1. lone W adatom on 1.5% biaxially compressed Cu(100): r²SCAN+rVV10 (remark: not checked against measurements; functionals disagree on its spin) lowest hopping diffusion barrier 0.634 eV, exchange diffusion barrier with a surface atom 0.863 eV